At the PBEsol ΔSCF on HSE06 geometries level, an N atom (bonded to 4 Si at 1.80 to 1.92 Å; 4.2 Å from the defect's centre; 1.0 Å into the amorphous SiO2 from the interface at the Si face (0001) of 4H-SiC) at an O vacancy (charge +2; 3.9 Å into the amorphous SiO2 from the interface at the Si face (0001) of 4H-SiC) in a stack of 4H-SiC substrate with its polar faces covered by nitrided SiO₂ (remark: atoms' shifts narrowly missed their lab check; one small model of the interface) shows a final-state (screening) part of the N 1s shift (relative to the same atom without the defect) of -0.19 eV.